First-principles data

PBEsol gives tetragonal In4 N5 Y1 in No. 87 (biaxially strained by +0.75% in the (001) plane) a mean electron mass of 0.10 electron masses.

PBE gives monoclinic Ge3 Si2 Sn1 in No. 9 (biaxially strained by -1.5% in the (001) plane) (remark: doubtful) a mean electron mass of 0.13 electron masses.

r²SCAN predicts that monoclinic ordered Mg0.75Zn0.25S in No. 12 (biaxially strained by +2.4% in the (010) plane) has a mean electron mass of 0.36 electron masses.

PBEsol gives trigonal Al1 B1 In1 N3 in No. 156 a mean electron mass of 0.26 electron masses.

r²SCAN+D3(BJ) predicts that trigonal ordered In0.75Ga0.25Se in No. 156 (under uniaxial strain of +0.5% in the [0001] direction) has a mean electron mass of 0.12 electron masses.

PBEsol predicts that SrMgO2 in Pnma (remark: doubtful: this method may have relaxed the cell to another structure than the given one) has a mean electron mass of 0.35 electron masses.

r²SCAN gives rhombohedral tricalcium tungstate (Ca3WO6) in No. 148 a mean electron mass of 1.67 electron masses.

PBEsol gives a 2D sheet of ordered In0.5Ga0.5Se (fixed InGaS2 cell) (remark: doubtful) a mean electron mass of 0.47 electron masses.

PBE predicts that tetragonal Hf1 O5 W1 in No. 107 has a mean electron mass of 0.46 electron masses.

rVV10 gives monoclinic Al1 B2 N2 P1 in No. 8 a mean electron mass of 0.48 electron masses.

GLLB-SC gives a 2D sheet of Mo1 S6 W2 a mean electron mass of 0.39 electron masses.

r²SCAN+D4 predicts that α-quartz silica in No. 154 has a mean electron mass of 0.49 electron masses. In experiments on SiO2 (amorphous), the electron mass is 0.5 m_e (film, tunnelling effective mass, thermally grown thin oxide, Fowler-Nordheim tunnelling).

r²SCAN gives Cs2ClBr in P4/mmm (+1.5% biaxial strain in the (001) plane) a mean electron mass of 0.35 electron masses.

PBEsol gives orthorhombic perovskite BTO (biaxially strained by +0.75% in the (010) plane) a mean electron mass of 0.71 electron masses. Experimentally, BaTiO3 (P4mm) has an electron mass of 6.5 m_e (n-type).

mBJ gives monoclinic Ge2 N4 Si1 in No. 11 a mean electron mass of 0.37 electron masses.

revPBE+D3(BJ) predicts that MgGeO3 in P4mm (at 0.5 GPa) has a mean electron mass of 0.25 electron masses.

PBEsol predicts that α-boron suboxide (under uniaxial strain of -4.5% in the [0001] direction) has a mean electron mass of 0.34 electron masses.

revPBE+D3(BJ) predicts that rhombohedral Bi1 Li1 O2 in No. 166 has a mean electron mass of 0.38 electron masses.

r²SCAN+rVV10 gives vacancy-ordered double perovskite cesium platinum iodide a mean electron mass of 0.34 electron masses.

PBE+D3(BJ) gives monoclinic ordered Bi2S1.5Te1.5 in No. 8 (biaxially strained by +1.6% in the (100) plane) a mean electron mass of 0.27 electron masses.

optB86b-vdW gives ZrSiO4 in P21 (remark: doubtful) a mean electron mass of 1.54 electron masses.

r²SCAN gives stannite CuZn2GaS4 (under uniaxial strain of +1% in the [001] direction) a mean electron mass of 0.19 electron masses.

r²SCAN predicts that tetragonal ordered SrHf0.5Zr0.5O3 in No. 123 has a mean electron mass of 0.52 electron masses.

r²SCAN+rVV10 predicts that monoclinic Hg1 Pb1 Se2 in No. 8 has a mean electron mass of 0.52 electron masses.

PBE gives monoclinic Cd4 Hf1 O8 Sn1 in No. 10 (under an applied pressure of 5 GPa) a mean electron mass of 0.19 electron masses.

LAK predicts that rhombohedral Ba1 Mg1 Se2 in No. 166 has a mean electron mass of 0.45 electron masses.

AM05 predicts that cubic ordered BaZr0.5Ti0.5O3 in No. 225 has a mean electron mass of 0.57 electron masses.

PBEsol predicts that InAl2P3 in P3m1 (-1.2% biaxial strain in the (0001) plane) has a mean electron mass of 0.34 electron masses.

GLLB-SC gives tetragonal Ca1 Cd1 F1 P1 in No. 129 a mean electron mass of 0.30 electron masses.

PBE gives tetragonal Al2 La1 Lu1 O6 in No. 121 (under uniaxial strain of +1.2% in the [001] direction) a mean electron mass of 0.76 electron masses.

rev-vdW-DF2 predicts that hexagonal gallium nitride (GaN) in No. 194 has a mean electron mass of 0.19 electron masses. Experiment gives GaN (wurtzite, P63mc) an electron mass of 0.2 m_e (at band edge).

r²SCAN gives PbZnSTe in R3m a mean electron mass of 0.51 electron masses.